## intermetallic Mg<sub>3</sub>Zr<sub>4</sub> (space group I4/mmm)
r²SCAN results
elastic tensor component C<sub>11</sub>: 131 GPa
elastic tensor component C<sub>12</sub>: 15.1 GPa
elastic tensor component C<sub>13</sub>: 39.2 GPa
elastic tensor component C<sub>33</sub>: 90.6 GPa
elastic tensor component C<sub>44</sub>: 50.3 GPa
elastic tensor component C<sub>66</sub>: 7.9 GPa

## intermetallic YCuAu (space group P-6m2)
r²SCAN results
elastic tensor component C<sub>11</sub>: 156 GPa
elastic tensor component C<sub>12</sub>: 124 GPa
elastic tensor component C<sub>13</sub>: 64.3 GPa
elastic tensor component C<sub>33</sub>: 106 GPa
elastic tensor component C<sub>44</sub>: 20.6 GPa

## MnSn<sub>4</sub>Te<sub>5</sub> (manganese tin telluride) (space group I4)
r2SCAN+rVV10 results
elastic tensor component C<sub>16</sub>: -18.5 GPa

## K<sub>3</sub>LaAs<sub>2</sub>O<sub>8</sub> (space group P2<sub>1</sub>)
r²SCAN results
elastic tensor component C<sub>11</sub>: 73.3 GPa
elastic tensor component C<sub>12</sub>: 25.2 GPa
elastic tensor component C<sub>13</sub>: 30.1 GPa
elastic tensor component C<sub>22</sub>: 90.8 GPa
elastic tensor component C<sub>23</sub>: 34.4 GPa
elastic tensor component C<sub>33</sub>: 114 GPa

## AgCdGaTe<sub>3</sub> (silver cadmium gallium telluride) (space group Cm)
r2SCAN+rVV10 results
elastic tensor component C<sub>44</sub>: 18.1 GPa
elastic tensor component C<sub>55</sub>: 17.1 GPa
elastic tensor component C<sub>66</sub>: 10.7 GPa
elastic tensor component C<sub>15</sub>: -2.3 GPa
elastic tensor component C<sub>25</sub>: -5.1 GPa
elastic tensor component C<sub>35</sub>: 6.4 GPa

## YMgPdZn (space group F-43m)
r²SCAN results
elastic tensor component C<sub>11</sub>: 109 GPa
elastic tensor component C<sub>12</sub>: 65.4 GPa
elastic tensor component C<sub>44</sub>: 27.5 GPa

## intermetallic Y<sub>8</sub>Pd<sub>2</sub>Au (space group C2/m)
r²SCAN results
elastic tensor component C<sub>44</sub>: 29.8 GPa
elastic tensor component C<sub>55</sub>: 12.2 GPa
elastic tensor component C<sub>66</sub>: 27.3 GPa
elastic tensor component C<sub>15</sub>: -0.2 GPa
elastic tensor component C<sub>25</sub>: -1.4 GPa
elastic tensor component C<sub>35</sub>: -8.8 GPa

## intermetallic Ta<sub>5</sub>Ru<sub>6</sub>Rh (space group Immm)
r²SCAN results
elastic tensor component C<sub>44</sub>: 112 GPa
elastic tensor component C<sub>55</sub>: 138 GPa
elastic tensor component C<sub>66</sub>: 101 GPa

## Ta3B4 (space group Immm)
r²SCAN results
elastic tensor component C<sub>11</sub>: 598 GPa
elastic tensor component C<sub>12</sub>: 188 GPa
elastic tensor component C<sub>13</sub>: 151 GPa
elastic tensor component C<sub>22</sub>: 523 GPa
elastic tensor component C<sub>23</sub>: 189 GPa
elastic tensor component C<sub>33</sub>: 606 GPa

## Sc<sub>2</sub>Zr<sub>3</sub>NbN<sub>6</sub> (scandium zirconium niobium nitride) (space group C2/m)
r²SCAN results
elastic tensor component C<sub>44</sub>: 188 GPa
elastic tensor component C<sub>55</sub>: 188 GPa
elastic tensor component C<sub>66</sub>: 158 GPa
elastic tensor component C<sub>15</sub>: -30.0 GPa
elastic tensor component C<sub>25</sub>: 28.4 GPa
elastic tensor component C<sub>35</sub>: 3.6 GPa

## CaAl2Si6O16·5H2O (space group P21)
r²SCAN results
elastic tensor component C<sub>46</sub>: -4.8 GPa

## CuAuTe<sub>4</sub> (copper gold telluride) (space group P2/c)
r2SCAN+rVV10 results
elastic tensor component C<sub>44</sub>: 32.7 GPa
elastic tensor component C<sub>55</sub>: 24.9 GPa
elastic tensor component C<sub>66</sub>: 22.6 GPa
elastic tensor component C<sub>15</sub>: 1.0 GPa
elastic tensor component C<sub>25</sub>: -0.4 GPa
elastic tensor component C<sub>35</sub>: -2.9 GPa

## Y2CoGa4Ge2 (space group I4/mmm)
r²SCAN results
elastic tensor component C<sub>11</sub>: 178 GPa
elastic tensor component C<sub>12</sub>: 44.9 GPa
elastic tensor component C<sub>13</sub>: 49.5 GPa
elastic tensor component C<sub>33</sub>: 188 GPa
elastic tensor component C<sub>44</sub>: 50.0 GPa
elastic tensor component C<sub>66</sub>: 61.2 GPa

## intermetallic Ba<sub>3</sub>RhCu (space group P2<sub>1</sub>/m)
r²SCAN results
elastic tensor component C<sub>46</sub>: -2.6 GPa

## HfV<sub>4</sub>S<sub>8</sub> (hafnium vanadium sulfide) (space group P6<sub>3</sub>/mmc)
r²SCAN results
elastic tensor component C<sub>11</sub>: 146 GPa
elastic tensor component C<sub>12</sub>: 15.7 GPa
elastic tensor component C<sub>13</sub>: 36.0 GPa
elastic tensor component C<sub>33</sub>: 148 GPa
elastic tensor component C<sub>44</sub>: 50.8 GPa

## Sr3ZnAl (space group Cmcm)
r2SCAN+rVV10 results
elastic tensor component C<sub>11</sub>: 49.0 GPa
elastic tensor component C<sub>12</sub>: 14.4 GPa
elastic tensor component C<sub>13</sub>: 8.2 GPa
elastic tensor component C<sub>22</sub>: 33.8 GPa
elastic tensor component C<sub>23</sub>: 14.0 GPa
elastic tensor component C<sub>33</sub>: 49.0 GPa

## KNaS (potassium sodium sulfide) (space group Pnma)
r²SCAN results
elastic tensor component C<sub>44</sub>: 22.0 GPa
elastic tensor component C<sub>55</sub>: 16.4 GPa
elastic tensor component C<sub>66</sub>: 19.1 GPa

## intermetallic WMnAl<sub>2</sub> (space group P4mm)
r²SCAN results
elastic tensor component C<sub>11</sub>: 343 GPa
elastic tensor component C<sub>12</sub>: 121 GPa
elastic tensor component C<sub>13</sub>: 144 GPa
elastic tensor component C<sub>33</sub>: 252 GPa
elastic tensor component C<sub>44</sub>: 192 GPa
elastic tensor component C<sub>66</sub>: 150 GPa

## Y2CoNi3Ge4 (space group P-4m2)
r²SCAN results
elastic tensor component C<sub>11</sub>: 220 GPa
elastic tensor component C<sub>12</sub>: 60.1 GPa
elastic tensor component C<sub>13</sub>: 104 GPa
elastic tensor component C<sub>33</sub>: 202 GPa
elastic tensor component C<sub>44</sub>: 74.0 GPa
elastic tensor component C<sub>66</sub>: 50.9 GPa

## NiTa<sub>2</sub>Se<sub>4</sub>S<sub>2</sub> (space group C2/m)
r2SCAN+rVV10 results
elastic tensor component C<sub>11</sub>: 41.2 GPa
elastic tensor component C<sub>12</sub>: 11.4 GPa
elastic tensor component C<sub>13</sub>: 20.9 GPa
elastic tensor component C<sub>22</sub>: 177 GPa
elastic tensor component C<sub>23</sub>: 28.7 GPa
elastic tensor component C<sub>33</sub>: 159 GPa

## Ta<sub>2</sub>CTe<sub>2</sub> (space group R-3m)
r2SCAN+rVV10 results
elastic tensor component C<sub>11</sub>: 222 GPa
elastic tensor component C<sub>12</sub>: 44.6 GPa
elastic tensor component C<sub>13</sub>: 17.8 GPa
elastic tensor component C<sub>33</sub>: 56.1 GPa
elastic tensor component C<sub>44</sub>: 5.7 GPa
elastic tensor component C<sub>14</sub>: -2.4 GPa

## Mn<sub>2</sub>CrS<sub>6</sub> (manganese chromium sulfide) (space group C2/m)
r2SCAN+rVV10 results
elastic tensor component C<sub>46</sub>: 18.4 GPa

## Nb<sub>2</sub>Nd<sub>4</sub>Na<sub>2</sub>K<sub>2</sub>O<sub>13</sub> (space group C2/c)
r²SCAN results
elastic tensor component C<sub>11</sub>: 132 GPa
elastic tensor component C<sub>12</sub>: 52.6 GPa
elastic tensor component C<sub>13</sub>: 62.1 GPa
elastic tensor component C<sub>22</sub>: 196 GPa
elastic tensor component C<sub>23</sub>: 49.8 GPa
elastic tensor component C<sub>33</sub>: 161 GPa

## intermetallic Co<sub>7</sub>Ir<sub>3</sub> (space group Amm2)
r²SCAN results
elastic tensor component C<sub>11</sub>: 309 GPa
elastic tensor component C<sub>12</sub>: 181 GPa
elastic tensor component C<sub>13</sub>: 168 GPa
elastic tensor component C<sub>22</sub>: 303 GPa
elastic tensor component C<sub>23</sub>: 167 GPa
elastic tensor component C<sub>33</sub>: 290 GPa

## Y<sub>2</sub>IrGe<sub>2</sub> (yttrium iridium germanide) (space group P4/mbm)
r²SCAN results
remark: elastically unstable
elastic tensor component C<sub>11</sub>: 83.8 GPa
elastic tensor component C<sub>12</sub>: 211 GPa
elastic tensor component C<sub>13</sub>: 74.2 GPa
elastic tensor component C<sub>33</sub>: 207 GPa
elastic tensor component C<sub>44</sub>: 75.5 GPa
elastic tensor component C<sub>66</sub>: 93.1 GPa

## FeGaV3Se8 (space group R3m)
r²SCAN results
elastic tensor component C<sub>11</sub>: 116 GPa
elastic tensor component C<sub>12</sub>: 37.1 GPa
elastic tensor component C<sub>13</sub>: 26.7 GPa
elastic tensor component C<sub>33</sub>: 112 GPa
elastic tensor component C<sub>44</sub>: 25.7 GPa
elastic tensor component C<sub>14</sub>: 8.2 GPa

## Ge2Se3S (space group Cm)
r2SCAN+rVV10 results
remark: elastically unstable
elastic tensor component C<sub>46</sub>: 1.6 GPa

## intermetallic La<sub>8</sub>CoNi<sub>2</sub>Rh (space group P2/m)
r²SCAN results
remark: elastically unstable
elastic tensor component C<sub>11</sub>: 25.9 GPa
elastic tensor component C<sub>12</sub>: 33.5 GPa
elastic tensor component C<sub>13</sub>: 17.2 GPa
elastic tensor component C<sub>22</sub>: 61.9 GPa
elastic tensor component C<sub>23</sub>: 32.0 GPa
elastic tensor component C<sub>33</sub>: 69.2 GPa

## intermetallic Ta<sub>4</sub>Al<sub>5</sub> (space group I4/mmm)
r²SCAN results
elastic tensor component C<sub>11</sub>: 290 GPa
elastic tensor component C<sub>12</sub>: 62.8 GPa
elastic tensor component C<sub>13</sub>: 117 GPa
elastic tensor component C<sub>33</sub>: 260 GPa
elastic tensor component C<sub>44</sub>: 93.6 GPa
elastic tensor component C<sub>66</sub>: 80.9 GPa

## Zr4SnC2S (space group P-6m2)
r²SCAN results
elastic tensor component C<sub>11</sub>: 269 GPa
elastic tensor component C<sub>12</sub>: 80.1 GPa
elastic tensor component C<sub>13</sub>: 94.8 GPa
elastic tensor component C<sub>33</sub>: 279 GPa
elastic tensor component C<sub>44</sub>: 111 GPa

## C<sub>4</sub>H<sub>10</sub>ClNO (space group P-1)
r2SCAN+rVV10 results
elastic tensor component C<sub>45</sub>: 0.7 GPa
elastic tensor component C<sub>46</sub>: -1.2 GPa
elastic tensor component C<sub>56</sub>: -2.9 GPa

## Zn<sub>4</sub>Rh<sub>2</sub>GeSi (space group P-6m2)
r²SCAN results
elastic tensor component C<sub>11</sub>: 268 GPa
elastic tensor component C<sub>12</sub>: 166 GPa
elastic tensor component C<sub>13</sub>: 54.3 GPa
elastic tensor component C<sub>33</sub>: 243 GPa
elastic tensor component C<sub>44</sub>: 51.1 GPa